{"compound": "intermetallic LaAg3Al", "space_group": "I4mm, no. 107", "system": "(100)-oriented surface, 4.3 Å film", "method": "HSEsol", "remark": "doubtful", "density of states within about 0.2 eV of the Fermi level [states/eV per atom]": 0.607}
{"compound": "ZnSnSb2", "space_group": "I-42d", "method": "vdW-DF-cx", "computed gap between filled and empty levels [eV]": 0.020}
{"compound": "MnFe2Ni3", "space_group": "P4/mmm", "method": "HSE06 hybrid DFT", "net magnetic moment [μB/atom]": 1.93}
{"compound": "CuI3 (copper iodide)", "space_group": "P-1, no. 2", "system": "O_i^{0} center, 32-atom cell", "method": "SCAN+rVV10", "density of states within about 0.4 eV of the Fermi level [states/eV per atom]": 0.491}
{"compound": "PbSn3Se4", "space_group": "Cmmm", "system": "neutral Pb vacancy, 32-atom cell, from the pure elements", "method": "DFT (PBEsol)", "formation energy [eV]": 1.31}
{"compound": "V5Cr4Ni", "space_group": "P4/mmm", "system": "(101) surface, 8.5 Å film", "method": "r2SCAN meta-GGA", "work function [eV]": 3.71}
{"compound": "intermetallic TiCuAl", "space_group": "P-6m2, no. 187", "system": "(11-20)-oriented surface, 6.3 Å film", "method": "HSE06 hybrid DFT", "remark": "doubtful: it includes the strain energy of another functional's geometry", "surface energy [J/m2]": 1.93}
{"compound": "Pd2GeO6", "space_group": "C2/m, no. 12", "system": "two-dimensional crystal, 3 layers", "method": "r2SCAN+D3(BJ)", "mean distance to the nearest neighbour [Å]": 1.951, "height between the outermost atoms [Å]": 10.77, "mean spacing of the layers [Å]": 4.396}
{"compound": "Fe9Ge (iron germanide)", "space_group": "C2/m, no. 12", "method": "HSE06 hybrid DFT", "computed band gap [eV]": 0.00}
{"compound": "RuCoPbO6", "space_group": "P312", "method": "HSE06 hybrid DFT", "density of states within about 0.4 eV of the Fermi level [states/eV per atom]": 0.169, "spin polarisation near the Fermi level [%]": 48.24, "largest spin moment on one atom [μB]": 1.049}
{"compound": "Ga3AlAs2Sb2", "space_group": "P1, no. 1", "system": "Va_Ga^{0} center (site 1 of 3), 32-atom cell", "method": "r2SCAN meta-GGA", "mean outward shift of the defect site's first shell of neighbours [Å]": -0.157, "largest shift of a host atom [Å]": 0.380}
{"compound": "ScHf5Si4", "space_group": "P4/m", "system": "neutral Si vacancy, 40-atom cell, from the pure elements", "method": "SevenNet-l3i5 (machine-learned potential)", "formation energy [eV]": 2.73}
{"compound": "iron monosilicide", "space_group": "Pm-3m, no. 221", "system": "Ni_Fe center, 1 in 16", "method": "DFT (PBEsol)", "spin polarisation near the Fermi level [%]": 7.92, "net spin moment of the cell [μB]": 1.565, "largest spin moment on one atom [μB]": 0.298}
{"compound": "ordered Hf0.2Ti0.8C", "space_group": "I4/m, no. 87", "system": "Ta_Ti center, 1 in 12", "method": "r2SCAN-L", "density of states within about 0.4 eV of the Fermi level [states/eV per atom]": 0.171}
{"compound": "intermetallic LaFe", "space_group": "P63/mmc, no. 194", "system": "Va_La^{0} center, 32-atom cell, Fe-rich", "method": "r2SCAN meta-GGA", "remark": "doubtful: it includes the strain energy of another functional's geometry", "formation energy [eV]": 3.06}
{"compound": "V2CoNi2Si4 (vanadium cobalt nickel silicide)", "space_group": "P3m1, no. 156", "method": "DFT (PBEsol)", "transverse speed of sound in a polycrystal [km/s]": 3.502, "elastic Debye temperature [K]": 494.8}
{"compound": "tavorite-type FeSO4F", "space_group": "C2/c, no. 15", "system": "Cd_Fe center, 1 in 4", "method": "DFT (PBEsol)", "remark": "not the ground state", "net spin moment of the cell [μB]": 14, "largest spin moment on one atom [μB]": 3.792}
{"compound": "Ti2AlC", "space_group": "R3m", "system": "(11-20) surface, 6.1 Å film", "method": "r2SCAN+D3(BJ)-ATM", "density of states within about 0.2 eV of the Fermi level [states/eV per atom]": 0.771}
{"compound": "L21 FeCo2Ge", "method": "rev-vdW-DF2", "remark": "doubtful", "spin polarisation near the Fermi level [%]": -67.08}
{"compound": "LiFeO3", "space_group": "R-3", "system": "neutral H interstitial, 40-atom cell, from the pure elements", "method": "WC", "remark": "doubtful: it includes the strain energy of another functional's geometry", "formation energy [eV]": -1.13}
{"compound": "Cu3Ga3Se2Te4", "space_group": "C2, no. 5", "system": "Ni_Cu center (site 1 of 3), 1 in 6", "method": "r2SCAN meta-GGA", "net spin moment of the cell [μB]": 1, "largest spin moment on one atom [μB]": 0.841}
{"compound": "RaCa2Sb2 (radium calcium antimonide)", "space_group": "P-3m1, no. 164", "method": "HSE06 hybrid DFT", "mean electron effective mass [m_e]": 0.49}
{"compound": "InAlSe2", "space_group": "Cc", "system": "(010) surface, 4.3 Å film", "method": "HISS", "computed smallest direct gap [eV]": 2.430}
{"compound": "Sn2GeC", "space_group": "C2/m, no. 12", "method": "PET-OMAD-S (machine-learned potential)", "bulk modulus [GPa]": 75}
{"compound": "Ge7Si7C2", "space_group": "Cm", "system": "neutral Ge vacancy (site 3 of 7), 32-atom cell, from the pure elements", "method": "r2SCAN meta-GGA", "remark": "doubtful: a label or description may not fit the structure that was computed", "formation energy [eV]": 1.70}
{"compound": "intermetallic NiCu15", "space_group": "P-6m2, no. 187", "system": "Va_Cu^{0} center (site 3 of 5), 48-atom cell", "method": "r2SCAN meta-GGA", "density of states within about 0.4 eV of the Fermi level [states/eV per atom]": 0.359}
{"compound": "1T-TiSe2", "space_group": "P-3m1", "system": "As substituting for Ti, 1 in 9", "method": "r2SCAN-L", "remark": "doubtful: it includes the strain energy of another functional's geometry", "substitution energy [eV]": 3.92}
{"compound": "Ba2TaAs3", "space_group": "Cmcm", "system": "neutral Ba vacancy, 24-atom cell, from the pure elements", "method": "PET-OMat-S (machine-learned potential)", "formation energy [eV]": 2.31}
{"compound": "intermetallic K4CdBi2", "space_group": "R-3m, no. 166", "system": "Va_Bi^{0} center, 28-atom cell", "method": "MS-B86bl", "remark": "doubtful: the moment doesn't fit the electron count, so bands are partly filled on this k-mesh", "net spin moment of the cell [μB]": 0.750, "largest spin moment on one atom [μB]": 0.015}
{"compound": "Sr2Ir", "system": "(110) film, about 8 Å thick, with Co for the outermost Ir", "method": "r2SCAN meta-GGA", "remark": "doubtful: the cell isn't fully relaxed", "net magnetic moment [μB/atom]": 0.39}
{"compound": "intermetallic V3Pt4Ni", "space_group": "Pmmm, no. 47", "system": "Va_Pt^{0} center (next to 4 Pt and 8 V), 32-atom cell, from the pure elements", "method": "r2SCAN meta-GGA", "formation energy [eV]": 2.97}
{"compound": "CuAl2AsSe2", "space_group": "I-4m2, no. 119", "method": "evGW0@r2SCAN", "computed widest gap near the Fermi level [eV]": 1.409, "computed gap between filled and empty levels [eV]": 1.409}